Task: estimate the B3LYP-D4/C-PCM result for the aqueous cleavage of the Sn-O bond of Sn(OH)3-OSi(OH)3 (a cluster model of a silicate of Sn) by HF2⁻ (3 further explicit waters, etchant at 1 mol/L, a path on which the metal first binds the new group) (remark: this method missed its lab check; the metal has fewer neighbors than in many solids, so may react far more easily than its film; the metal may hold too few waters; ωB97M-V's barriers on metals are below measured ones; forms with a further bridge, which can be much lower, were left out).
Answer: Gibbs energy rise at 25 °C (between the two points that set ωB97M-V's barrier) 48.5 kJ/mol

Q: What does B3LYP-D4/C-PCM give for the aqueous cleavage of the Hf-N bond of Hf(OH)3-NHHf(OH)3 (a cluster model of the oxidised surface of a nitride of Hf) by water (3 further explicit waters, in pure water, hydrolysis) (remark: this method missed its lab check; the metal has fewer neighbors than in many solids, so may react far more easily than its film; the metal may hold too few waters; ωB97M-V's barriers on metals are below measured ones; forms with a further bridge, which can be much lower, were left out)?
A: The Gibbs energy rise at 25 °C (between the two points that set ωB97M-V's barrier) is 37.3 kJ/mol.